First-principles data

MACE-MPA-0 (machine-learned potential) predicts that a lead monoxide(100) slab in P212121 (d_slab = 7.9 Å) has a surface energy of 0.3 J/m2. HSE06 gives an YRh2Zn2(100) slab in P4/mbm (d_slab = 10.8 Å) (remark: doubtful: it includes the strain energy of another functional's geometry) a surface energy of 1.8 J/m2.